Calculated properties

Within r²SCAN with spin-orbit coupling, copper tin arsenide (CuSn2As3) (Cc, #9) is found to have a separation of the Weyl points nearest the Fermi level by r2SCAN of 0.00 Å⁻¹.